Relaxed structures from a DFT study of a Ga vacancy near the interface of pseudomorphic Al0.25Ga0.75N on GaN(0001)

They can include metastable forms and reference structures, such as a clean host or a free molecule. Learned potentials proposed many of the starting structures, and made any amorphous part.

A periodic cell (Al40Ga279N320, charge +1), relaxed in HSE06:
639
Lattice="12.7344 11.0283 0 -12.7344 11.0283 0 0 0 25.7721" pbc="T T T"
N -0.211 1.964 0.633
N -11.14 9.864 0.633
N -9.341 12.988 0.585
N -4.778 4.593 0.71
N -1.597 4.606 0.709
N 1.589 4.605 0.708
N 4.781 4.604 0.708
N -6.366 7.349 0.665
N -3.187 7.358 0.708
N -0.002 7.357 0.665
N 3.184 7.359 0.709
N 6.367 7.355 0.664
N -7.952 10.103 0.708
N -4.772 10.109 0.708
N -1.594 10.11 0.709
N 1.593 10.11 0.709
N 4.772 10.11 0.709
N 7.956 10.108 0.709
N 11.129 10.102 0.71
N -6.358 12.868 0.708
N -3.182 12.866 0.664
N 0 12.869 0.709
N 3.181 12.867 0.665
N 6.362 12.869 0.708
N 9.539 12.866 0.666
N -4.779 15.621 0.709
N -1.592 15.618 0.708
N 1.589 15.622 0.71
N 4.778 15.618 0.708
N -3.187 18.379 0.709
N -0.007 18.37 0.666
N 3.189 18.371 0.709
Ga -3.188 3.673 1.335
Ga -4.778 6.434 1.334
Ga 4.782 6.45 1.334
Ga -1.592 6.452 1.335
Ga 1.586 6.456 1.335
Ga -6.352 9.176 1.335
Ga -3.181 9.193 1.347
Ga -0.001 9.191 1.334
Ga 3.182 9.196 1.347
Ga 6.362 9.187 1.334
Ga 9.532 9.18 1.349
Ga -4.758 11.948 1.334
Ga 7.947 11.947 1.335
Ga -1.594 11.951 1.333
Ga 1.595 11.952 1.333
Ga 4.765 11.951 1.333
Ga -6.366 14.706 1.347
Ga -3.186 14.696 1.333
Ga -0.001 14.703 1.346
Ga 3.182 14.697 1.333
Ga 6.367 14.702 1.347
Ga -4.785 17.462 1.334
Ga -1.598 17.452 1.335
Ga 1.586 17.459 1.335
Ga 4.789 17.451 1.335
Ga 0.003 3.737 1.372
Ga 3.178 3.726 1.358
Ga -9.497 9.162 1.372
Ga -7.92 11.918 1.358
Ga 11.087 11.916 1.36
Ga -0.055 20.186 1.36
N -3.184 3.674 3.292
N -0.002 3.687 3.307
N 3.181 3.683 3.298
N -4.777 6.434 3.291
N -1.592 6.439 3.291
N 1.588 6.435 3.292
N 4.775 6.438 3.291
N -9.543 9.184 3.307
N -6.368 9.188 3.292
N -3.185 9.192 3.299
N -0.001 9.19 3.291
N 3.181 9.191 3.299
N 6.365 9.189 3.291
N 9.548 9.189 3.301
N -7.955 11.943 3.299
N -4.772 11.947 3.291
N -1.594 11.949 3.29
N 1.592 11.949 3.29
N 4.771 11.948 3.291
N 7.955 11.947 3.292
N 11.128 11.942 3.3
N -6.37 14.704 3.299
N -3.187 14.701 3.29
N -0.002 14.705 3.299
N 3.183 14.702 3.291
N 6.367 14.703 3.299
N -4.781 17.462 3.291
N -1.596 17.459 3.291
N 1.588 17.463 3.292
N 4.78 17.459 3.291
N -0.012 20.209 3.3
N -11.148 11.945 3.554
Ga -0.057 1.868 3.95
Ga -4.779 4.597 3.932
Ga -1.605 4.609 3.937
Ga 1.591 4.606 3.948
Ga 4.783 4.607 3.937
Ga -6.366 7.35 3.936
Ga -3.187 7.355 3.932
Ga -0.002 7.357 3.936
Ga 3.182 7.356 3.933
Ga 6.366 7.355 3.935
Ga -11.146 10.046 3.95
Ga -7.951 10.104 3.948
Ga -4.774 10.109 3.933
Ga -1.591 10.111 3.93
Ga 1.589 10.112 3.93
Ga 4.773 10.111 3.931
Ga 7.952 10.109 3.933
Ga 11.132 10.104 3.95
Ga -9.502 12.895 3.949
Ga -6.354 12.869 3.937
Ga -3.181 12.866 3.934
Ga -0.001 12.865 3.93
Ga 3.181 12.866 3.933
Ga 6.361 12.865 3.932
Ga 9.532 12.87 3.941
Ga -4.774 15.624 3.931
Ga -1.596 15.619 3.931
Ga 1.591 15.619 3.931
Ga 4.774 15.619 3.932
Ga -3.189 18.376 3.933
Ga -0.007 18.363 3.941
Ga 3.187 18.362 3.937
N -0.011 1.842 5.899
N -4.777 4.595 5.886
N -1.595 4.597 5.889
N 1.59 4.596 5.895
N 4.774 4.597 5.888
N -6.369 7.352 5.889
N -3.186 7.353 5.886
N -0.002 7.353 5.889
N 3.182 7.352 5.887
N 6.366 7.353 5.888
N -11.145 10.099 5.899
N -7.96 10.108 5.895
N -4.777 10.11 5.887
N -1.593 10.11 5.886
N 1.59 10.11 5.886
N 4.774 10.11 5.886
N 7.957 10.109 5.888
N 11.14 10.108 5.896
N -9.546 12.87 5.898
N -6.368 12.866 5.888
N -3.185 12.866 5.888
N -0.002 12.866 5.885
N 3.182 12.866 5.887
N 6.365 12.866 5.886
N 9.547 12.866 5.891
N -4.777 15.623 5.886
N -1.594 15.622 5.886
N 1.59 15.623 5.886
N 4.774 15.623 5.886
N -3.186 18.379 5.887
N -0.003 18.378 5.891
N 3.183 18.378 5.889
Ga -3.188 3.678 6.529
Ga -0.005 3.685 6.537
Ga 3.184 3.684 6.536
Ga -4.776 6.433 6.526
Ga -1.595 6.437 6.528
Ga 1.59 6.439 6.53
Ga 4.774 6.436 6.528
Ga -9.546 9.183 6.537
Ga -6.364 9.188 6.53
Ga -3.184 9.191 6.526
Ga -0.001 9.193 6.525
Ga 3.182 9.192 6.525
Ga 6.364 9.191 6.526
Ga 9.544 9.187 6.531
Ga -11.146 11.946 6.528
Ga -7.952 11.945 6.536
Ga -4.774 11.946 6.528
Ga -1.592 11.947 6.525
Ga 1.59 11.947 6.524
Ga 4.773 11.947 6.525
Ga 7.953 11.946 6.528
Ga 11.132 11.945 6.537
Ga -6.367 14.705 6.528
Ga -3.185 14.704 6.526
Ga -0.002 14.703 6.525
Ga 3.182 14.704 6.525
Ga 6.365 14.704 6.526
Ga -4.778 17.46 6.526
Ga -1.597 17.457 6.528
Ga 1.591 17.458 6.529
Ga 4.776 17.458 6.528
Ga -0.008 20.211 6.537
N -3.185 3.676 8.481
N -0.002 3.677 8.487
N 3.182 3.677 8.484
N -4.776 6.433 8.479
N -1.594 6.433 8.48
N 1.59 6.434 8.482
N 4.773 6.433 8.48
N -9.552 9.189 8.487
N -6.368 9.19 8.482
N -3.185 9.191 8.481
N -0.002 9.191 8.479
N 3.182 9.19 8.481
N 6.365 9.191 8.479
N 9.548 9.19 8.484
N -11.145 11.947 8.479
N -7.96 11.947 8.484
N -4.777 11.947 8.48
N -1.593 11.947 8.478
N 1.59 11.947 8.478
N 4.774 11.947 8.479
N 7.957 11.947 8.481
N 11.14 11.947 8.486
N -6.369 14.704 8.483
N -3.186 14.704 8.479
N -0.002 14.704 8.481
N 3.182 14.705 8.479
N 6.366 14.704 8.481
N -4.777 17.461 8.479
N -1.594 17.461 8.48
N 1.59 17.461 8.481
N 4.774 17.461 8.48
N -0.003 20.218 8.485
Ga -0.002 1.837 9.123
Ga -4.777 4.596 9.119
Ga -1.596 4.598 9.122
Ga 1.591 4.598 9.123
Ga 4.774 4.597 9.122
Ga -6.368 7.351 9.118
Ga -3.185 7.352 9.119
Ga -0.002 7.354 9.117
Ga 3.182 7.353 9.12
Ga 6.366 7.353 9.117
Ga -11.145 10.109 9.122
Ga -7.958 10.109 9.123
Ga -4.777 10.11 9.12
Ga -1.592 10.111 9.118
Ga 1.589 10.111 9.117
Ga 4.774 10.11 9.118
Ga 7.955 10.11 9.12
Ga 11.14 10.108 9.124
Ga -9.552 12.866 9.12
Ga -6.367 12.866 9.122
Ga -3.184 12.866 9.116
Ga -0.001 12.865 9.117
Ga 3.182 12.866 9.115
Ga 6.364 12.865 9.119
Ga 9.547 12.867 9.12
Ga -4.775 15.624 9.119
Ga -1.594 15.623 9.118
Ga 1.591 15.623 9.119
Ga 4.773 15.623 9.119
Ga -3.186 18.378 9.12
Ga -0.002 18.377 9.12
Ga 3.182 18.376 9.122
N -0.001 1.835 11.076
N -4.775 4.597 11.074
N -1.596 4.597 11.076
N 1.593 4.597 11.077
N 4.772 4.597 11.075
N -3.185 7.35 11.074
N 3.182 7.35 11.074
N -6.369 7.352 11.069
N -0.002 7.352 11.069
N 6.366 7.352 11.069
N -11.146 10.111 11.076
N -7.958 10.111 11.077
N -4.779 10.111 11.075
N -1.591 10.111 11.073
N 1.588 10.111 11.073
N 4.776 10.111 11.073
N 7.955 10.111 11.075
N 11.143 10.111 11.077
N -9.553 12.866 11.07
N -6.369 12.864 11.075
N -3.185 12.866 11.068
N -0.001 12.864 11.073
N 3.182 12.866 11.068
N 6.366 12.864 11.074
N 9.549 12.867 11.071
N -4.774 15.625 11.074
N -1.596 15.625 11.073
N 1.593 15.625 11.073
N 4.772 15.625 11.074
N -3.185 18.378 11.075
N -0.001 18.38 11.071
N 3.182 18.377 11.076
Ga -3.186 3.674 11.715
Ga -0.002 3.677 11.704
Ga 3.183 3.674 11.715
Ga -4.778 6.434 11.713
Ga -1.591 6.435 11.714
Ga 1.588 6.436 11.714
Ga 4.776 6.435 11.713
Ga -9.552 9.19 11.704
Ga -6.368 9.187 11.714
Ga -3.184 9.191 11.701
Ga -0.001 9.189 11.712
Ga 3.182 9.191 11.701
Ga 6.365 9.188 11.713
Ga 9.548 9.19 11.703
Ga -11.142 11.948 11.716
Ga -7.962 11.949 11.715
Ga -4.774 11.948 11.713
Ga -1.595 11.949 11.712
Ga 1.592 11.949 11.712
Ga 4.772 11.949 11.712
Ga 7.959 11.948 11.714
Ga 11.139 11.949 11.715
Ga -6.368 14.705 11.703
Ga -3.185 14.702 11.713
Ga -0.001 14.704 11.701
Ga 3.182 14.702 11.712
Ga 6.366 14.704 11.701
Ga -4.779 17.463 11.713
Ga -1.592 17.462 11.714
Ga 1.588 17.461 11.714
Ga 4.776 17.462 11.714
Ga -0.002 20.216 11.715
N -3.185 9.19 13.648
N 3.182 9.191 13.648
N 9.549 9.19 13.65
N -6.368 14.705 13.649
N -0.001 14.704 13.648
N 6.366 14.705 13.649
N -3.185 3.642 13.674
N 3.182 3.641 13.674
N -0.001 3.676 13.65
N -4.807 6.451 13.672
N -1.563 6.451 13.673
N 1.56 6.451 13.673
N 4.804 6.451 13.673
N -9.552 9.19 13.65
N -6.368 9.156 13.673
N -0.001 9.156 13.672
N 6.366 9.156 13.672
N -11.114 11.965 13.675
N -7.99 11.965 13.674
N -4.746 11.965 13.673
N -1.623 11.965 13.672
N 1.621 11.965 13.671
N 4.744 11.965 13.672
N 7.988 11.965 13.673
N 11.111 11.965 13.674
N -3.185 14.67 13.672
N 3.182 14.67 13.672
N -4.807 17.479 13.672
N -1.563 17.479 13.673
N 1.561 17.479 13.673
N 4.804 17.479 13.673
N -0.001 20.184 13.674
Ga -0.001 1.84 14.29
Ga -4.779 4.595 14.289
Ga -1.592 4.595 14.289
Ga 1.589 4.595 14.29
Ga 4.776 4.595 14.289
Al -6.368 7.352 14.275
Ga -3.185 7.355 14.289
Al -0.001 7.353 14.275
Ga 3.183 7.355 14.288
Al 6.366 7.353 14.275
Ga -11.142 10.108 14.29
Ga -7.961 10.108 14.29
Ga -4.774 10.109 14.288
Ga -1.594 10.109 14.288
Ga 1.592 10.109 14.288
Ga 4.772 10.109 14.288
Ga 7.959 10.109 14.289
Ga 11.139 10.108 14.29
Al -9.552 12.867 14.276
Ga -6.368 12.868 14.289
Al -3.184 12.867 14.274
Ga -0.001 12.868 14.288
Al 3.182 12.866 14.274
Ga 6.365 12.868 14.289
Al 9.549 12.867 14.276
Ga -4.777 15.623 14.288
Ga -1.591 15.622 14.289
Ga 1.589 15.622 14.289
Ga 4.776 15.622 14.289
Ga -3.185 18.382 14.289
Al -0.001 18.38 14.275
Ga 3.183 18.382 14.289
N -0.001 1.873 16.247
N -4.807 4.578 16.245
N -1.563 4.578 16.246
N 1.561 4.578 16.246
N 4.805 4.578 16.245
N -6.368 7.352 16.17
N -3.185 7.388 16.245
N -0.001 7.353 16.169
N 3.183 7.388 16.244
N 6.366 7.353 16.17
N -11.113 10.092 16.247
N -7.99 10.092 16.247
N -4.746 10.092 16.244
N -1.623 10.092 16.244
N 1.621 10.093 16.244
N 4.744 10.092 16.245
N 7.988 10.092 16.245
N 11.111 10.092 16.247
N -9.552 12.866 16.172
N -6.368 12.901 16.245
N -3.184 12.867 16.169
N -0.001 12.902 16.244
N 3.183 12.867 16.169
N 6.366 12.902 16.245
N 9.549 12.867 16.171
N -4.806 15.606 16.245
N -1.562 15.606 16.245
N 1.561 15.606 16.245
N 4.805 15.606 16.245
N -3.185 18.415 16.245
N -0.001 18.38 16.171
N 3.183 18.415 16.246
Ga -3.185 3.669 16.846
Al -0.002 3.677 16.843
Ga 3.183 3.669 16.846
Ga -4.783 6.437 16.847
Ga -1.586 6.439 16.846
Ga 1.584 6.44 16.845
Ga 4.782 6.439 16.846
Al -9.552 9.189 16.843
Ga -6.367 9.181 16.845
Al -3.184 9.191 16.843
Ga -0.001 9.183 16.846
Al 3.182 9.191 16.843
Ga 6.366 9.183 16.847
Al 9.548 9.19 16.842
Ga -11.136 11.952 16.847
Ga -7.966 11.952 16.846
Ga -4.768 11.951 16.846
Ga -1.599 11.952 16.846
Ga 1.598 11.952 16.847
Ga 4.767 11.952 16.847
Ga 7.964 11.951 16.846
Ga 11.133 11.952 16.847
Al -6.367 14.705 16.842
Ga -3.184 14.696 16.846
Al -0.001 14.704 16.843
Ga 3.183 14.696 16.847
Al 6.366 14.704 16.843
Ga -4.784 17.466 16.847
Ga -1.586 17.465 16.846
Ga 1.584 17.464 16.846
Ga 4.782 17.465 16.846
Ga -0.001 20.209 16.847
N -0.002 3.677 18.737
N -9.552 9.189 18.737
N -3.184 9.191 18.736
N 3.183 9.192 18.736
N 9.548 9.19 18.735
N -6.367 14.706 18.734
N -0.001 14.705 18.736
N 6.366 14.704 18.736
N -3.185 3.639 18.804
N 3.183 3.64 18.806
N -4.808 6.452 18.805
N -1.56 6.453 18.804
N 1.558 6.455 18.803
N 4.807 6.454 18.804
N -6.366 9.152 18.803
N -0.001 9.154 18.804
N 6.366 9.154 18.805
N -11.111 11.966 18.808
N -7.991 11.967 18.806
N -4.742 11.966 18.804
N -1.624 11.967 18.804
N 1.623 11.967 18.804
N 4.742 11.967 18.805
N 7.99 11.966 18.805
N 11.109 11.967 18.806
N -3.184 14.667 18.805
N 3.183 14.667 18.805
N -4.809 17.481 18.805
N -1.561 17.48 18.805
N 1.559 17.479 18.804
N 4.808 17.48 18.805
N -0.001 20.18 18.806
Ga -0.002 1.847 19.403
Ga -4.784 4.592 19.406
Ga -1.588 4.594 19.404
Ga 1.584 4.595 19.4
Ga 4.784 4.594 19.402
Al -6.367 7.351 19.405
Ga -3.185 7.361 19.406
Al -0.001 7.354 19.405
Ga 3.183 7.362 19.405
Al 6.367 7.354 19.405
Ga -11.137 10.104 19.403
Ga -7.964 10.104 19.4
Ga -4.768 10.106 19.405
Ga -1.599 10.107 19.406
Ga 1.597 10.107 19.406
Ga 4.767 10.107 19.406
Ga 7.963 10.106 19.406
Ga 11.132 10.104 19.401
Al -9.55 12.867 19.403
Ga -6.364 12.876 19.402
Al -3.183 12.867 19.405
Ga 0 12.874 19.407
Al 3.182 12.867 19.406
Ga 6.365 12.874 19.406
Al 9.547 12.868 19.404
Ga -4.782 15.62 19.406
Ga -1.586 15.619 19.406
Ga 1.584 15.619 19.407
Ga 4.781 15.619 19.407
Ga -3.185 18.388 19.406
Al -0.001 18.378 19.404
Ga 3.183 18.385 19.404
N -6.367 7.351 21.297
N -0.001 7.354 21.296
N 6.367 7.354 21.297
N -9.55 12.867 21.3
N -3.183 12.867 21.296
N 3.183 12.867 21.297
N 9.547 12.868 21.295
N -0.001 18.377 21.295
N -0.002 1.876 21.37
N -4.808 4.577 21.367
N -1.563 4.579 21.364
N 1.558 4.582 21.36
N 4.81 4.58 21.362
N -3.185 7.391 21.366
N 3.183 7.391 21.366
N -11.111 10.09 21.37
N -7.988 10.088 21.36
N -4.743 10.091 21.366
N -1.625 10.092 21.366
N 1.623 10.092 21.366
N 4.742 10.092 21.366
N 7.99 10.091 21.366
N 11.106 10.089 21.362
N -6.364 12.906 21.362
N 0 12.904 21.366
N 6.366 12.904 21.366
N -4.808 15.605 21.366
N -1.56 15.604 21.366
N 1.559 15.605 21.367
N 4.807 15.604 21.366
N -3.185 18.417 21.366
N 3.183 18.415 21.364
Ga 3.184 3.679 21.95
Ga -7.957 11.947 21.95
Ga -11.136 11.951 21.949
Ga -3.185 3.669 21.966
Al -0.002 3.685 21.957
Ga -4.782 6.437 21.967
Ga -1.585 6.441 21.966
Ga 1.583 6.443 21.965
Ga 4.783 6.441 21.965
Al -9.545 9.185 21.957
Ga -6.364 9.18 21.965
Al -3.183 9.191 21.968
Ga -0.001 9.184 21.967
Al 3.183 9.193 21.968
Ga 6.365 9.183 21.967
Al 9.546 9.188 21.967
Ga 11.126 11.948 21.955
Ga -4.765 11.952 21.965
Ga -1.599 11.952 21.967
Ga 1.598 11.953 21.967
Ga 4.766 11.952 21.967
Ga 7.963 11.952 21.966
Al -6.366 14.706 21.966
Ga -3.184 14.696 21.967
Al -0.001 14.704 21.969
Ga 3.183 14.695 21.967
Al 6.366 14.704 21.968
Ga -4.784 17.466 21.966
Ga -1.587 17.464 21.966
Ga 1.584 17.464 21.966
Ga 4.784 17.463 21.966
Ga -0.008 20.205 21.955
N -3.182 3.636 23.927
N 3.182 3.647 23.909
N 0.002 3.685 23.852
N -4.809 6.452 23.926
N -1.558 6.455 23.925
N 1.557 6.456 23.926
N 4.808 6.455 23.925
N -6.365 9.149 23.926
N -9.543 9.188 23.853
N -3.183 9.191 23.863
N -0.001 9.153 23.926
N 3.182 9.192 23.863
N 6.365 9.152 23.926
N 9.548 9.189 23.864
N -11.109 11.967 23.939
N -7.986 11.961 23.909
N -4.74 11.967 23.925
N -1.626 11.968 23.925
N 1.625 11.968 23.926
N 4.74 11.968 23.926
N 7.992 11.967 23.926
N 11.104 11.962 23.916
N -6.37 14.704 23.863
N -3.185 14.665 23.926
N -0.001 14.706 23.864
N 3.183 14.666 23.926
N 6.368 14.704 23.864
N -4.812 17.481 23.926
N -1.559 17.481 23.926
N 1.557 17.484 23.928
N 4.811 17.48 23.926
N -0.007 20.178 23.916
Ga -0.004 1.846 24.472
Ga -4.781 4.592 24.526
Ga -1.589 4.598 24.522
Ga 1.588 4.599 24.518
Ga 4.78 4.598 24.521
Al -6.366 7.35 24.535
Ga -3.184 7.359 24.525
Al -0.001 7.357 24.535
Ga 3.183 7.362 24.525
Al 6.367 7.354 24.535
Ga -11.138 10.103 24.472
Ga -7.958 10.104 24.518
Ga -4.768 10.107 24.524
Ga -1.596 10.109 24.526
Ga 1.595 10.109 24.526
Ga 4.769 10.109 24.526
Ga 7.959 10.107 24.525
Ga 11.133 10.104 24.519
Al -9.54 12.873 24.468
Ga -6.363 12.871 24.52
Al -3.182 12.867 24.534
Ga 0 12.872 24.526
Al 3.182 12.867 24.536
Ga 6.364 12.871 24.525
Al 9.547 12.866 24.532
Ga -4.78 15.621 24.525
Ga -1.589 15.619 24.525
Ga 1.587 15.62 24.526
Ga 4.779 15.619 24.525
Ga -3.186 18.383 24.525
Al -0.002 18.378 24.532
Ga 3.186 18.382 24.522
